Mg6S2Se3Te in Pm | PET-MAD-S 1.6 (machine-learned potential) | E_f: -1.45 eV per atom
WRu2Ni3Al4 in P4mm, #99 | DFT-r2SCAN | E_f: -0.55 eV per atom
Mn2HfZr2S8 in C2/m, #12 | DFT-PBEsol | E_f: -1.23 eV per atom
Ca4HgTe4S in Immm | PET-MAD-S 1.6 (machine-learned potential) | E_f: -1.59 eV per atom
C6H8As2 in P21/c | r2SCAN+D3(BJ) | E_f: 0.05 eV per atom
Tl3WO3F3 in R3, #146 | DFT-HSE06 | E_f: -1.94 eV per atom
Ni3Mo2Al in P4/mmm, #123 | DFT (LDA) (remark: doubtful: it includes the strain energy of another functional's geometry) | E_f: -0.24 eV per atom
Ti5Ge3Se in P63/mcm, #193 | MACE-MPA-0 (machine-learned potential) | E_f: -0.72 eV per atom